Simulation summary

At the WC level, the (001) surface of VGe [P213] (9.6 Å film) (remark: doubtful: it includes the strain energy of another functional's geometry) shows a surface energy of 1.84 J/m².

According to r2SCAN+SOC, a La substitutional on Ba in Zn<sub>2</sub>Ba [Imma] (1 in 8) (remark: doubtful: it includes the strain energy of another functional's geometry) has a substitution energy of -0.38 eV.

According to PET-OMat-S (machine-learned potential), a neutral Ge vacancy (next to 10 Co) in Co6NiGe4 [P3m1] (33-atom cell, from the pure elements) has a formation energy of 1.41 eV.

At the LDA level, a (10-11)-oriented slab of Sn<sub>4</sub>Cu<sub>2</sub>Ag (about 7 Å thick (on the ordered crystal's own axes), with Bi for the outermost Sn) shows a density of states within about 0.2 eV of the Fermi level of 0.350 states/eV per atom.

According to r2SCAN, the (100) surface of PdAu2Zn6 [C2/m] (16.7 Å film) has a surface energy of 1.24 J/m².

At the PBEsol level, a (100)-oriented slab of Al<sub>2</sub>Mo<sub>2</sub>Ti (about 10 Å thick (on the ordered crystal's own axes), with Co for the outermost Al) shows a density of states within about 0.2 eV of the Fermi level of 1.008 states/eV per atom, a spin polarisation near the Fermi level of -11.99 % and a largest spin moment on one atom of 1.189 μB.

At the LDA level, As substituting for Sn (site 1 of 6) in Sn3Ge2 [C2] (1 in 18) (remark: doubtful: it includes the strain energy of another functional's geometry) shows a substitution energy of 0.29 eV.

According to LDA, the (010) Zn<sub>2</sub>MgS<sub>3</sub> surface [Imm2] (5.8 Å film) has a computed smallest direct gap of 2.657 eV.

According to HSE06, a S substitutional on P in Sr<sub>4</sub>PSe<sub>2</sub> [Cmcm] (1 in 6) has a density of states within about 0.4 eV of the Fermi level of 0.362 states/eV per atom.

According to r2SCAN, the (101) CoHf<sub>4</sub>P surface [P4/mcc] (8.1 Å film) has a density of states within about 0.2 eV of the Fermi level of 0.836 states/eV per atom.

At the PBEsol+D3(BJ) level, a Sn substitutional on Sb in K<sub>4</sub>Cu<sub>2</sub>SbBi [Amm2] (1 in 4) (remark: doubtful: it includes the strain energy of another functional's geometry) shows a substitution energy of 1.38 eV.

According to r2SCAN+SOC, Ga<sub>3</sub>Cu<sub>3</sub>TiHf<sub>2</sub> [Amm2] has a density of states within about 0.4 eV of the Fermi level of 0.385 states/eV per atom and an energy of mixing from HfCuGa and TiCuGa in the P-62m structure of 3.274 meV/atom.

At the TM level, HfZr2C3 [P-3m1] shows a density of states within about 0.2 eV of the Fermi level of 0.146 states/eV per atom.

At the PBEsol level, a Bi substitutional on Ge in SnCdGeO<sub>4</sub> [Pmc2<sub>1</sub>] (1 in 4) shows a substitution energy of 0.35 eV.

At the r2SCAN level, a neutral native Sn interstitial in Sn<sub>4</sub>Au<sub>3</sub>Sr<sub>2</sub>Ge [P-4m2] (30-atom cell, from the pure elements) (remark: doubtful) shows a formation energy of 2.55 eV.

According to PBEsol+SOC, Ir2Pd2CoNi3Si4 [Fmm2] has a density of states within about 0.4 eV of the Fermi level of 0.545 states/eV per atom.

At the PBEsol level, the (101) surface of Hf5Fe4Pd [P4/mmm] (9.1 Å film) shows a work function of 4.03 eV.

At the HISS+SOC level, the (010) surface of Ag2Se [Pnma] (7.2 Å film) shows an ionization potential of 5.49 eV.

At the r2SCAN level, a neutral Ti vacancy defect in AlNiPdTi [F-43m] (32-atom cell, from the pure elements) shows a formation energy of 1.42 eV.

At the r2SCAN level, rock-salt InAs shows a lattice constant a of 5.684 Å.

According to HSE03, an Ag substitutional on Ir in L10 IrV (1 in 16) (remark: doubtful: the cells may differ in a second way, such as a distortion that only some of them made, so their differences needn't come from the stated change) has a density of states within about 0.4 eV of the Fermi level of 0.657 states/eV per atom.

At the PBEsol level, the (11-20) surface of Fe2Co3Pd3 [P3m1] (6.6 Å film) shows a mean distance to the nearest neighbour of 2.414 Å, a distance between the film's outermost nuclei of 5.539 Å and a shortest distance between two atoms of 2.311 Å.

At the r2SCAN level, a neutral Al interstitial in In2Al4N5As [P3m1] (48-atom cell) shows a largest shift of a host atom of 1.238 Å.

At the PBEsol level, the (100) GaSr<sub>2</sub>SbP surface [P2<sub>1</sub>/m] (13.9 Å film) shows a surface energy of 0.35 J/m².

At the r2SCAN level, a neutral F vacancy in SrZnSbF [P4/nmm] (32-atom cell) shows a mean outward shift of the defect site's first shell of neighbours of 0.088 Å and a largest shift of a host atom of 0.088 Å.

According to PBEsol, Sn substituting for As (site 2 of 3) in In6NAs5 [Cm] (1 in 15) (remark: doubtful) has a net spin moment of the cell of 0.180 μB and a largest spin moment on one atom of 0.026 μB.

According to PBEsol+SOC, the (100) surface of PtNi8 [I4/mmm] (3.7 Å film) has a surface energy of 2.52 J/m².

At the PBEsol level, neutral H at an interstitial site in CuP<sub>2</sub> [P2<sub>1</sub>/c] (24-atom cell, Cu-rich) shows a formation energy of 1.23 eV.

At the HSE12 level, the (010) Na<sub>3</sub>Fr<sub>2</sub>Br<sub>5</sub> surface [C2/m] (7.0 Å film) shows a computed band gap of 4.87 eV.

At the PBEsol level, the (101) Au<sub>4</sub>Lu surface [I4/m] (10.5 Å film) shows a density of states within about 0.2 eV of the Fermi level of 0.381 states/eV per atom.

At the LDA level, a two-dimensional crystal of MoZrTi<sub>2</sub>Te<sub>8</sub> [P2/m] (1 layer) (remark: not the ground state) shows a density of states within about 0.2 eV of the Fermi level of 0.673 states/eV per atom.

At the r2SCAN level, the (11-20) Zn<sub>2</sub>Hg<sub>2</sub>SeTe<sub>3</sub> surface [P3m1] (10.9 Å film) shows a surface energy of 0.17 J/m².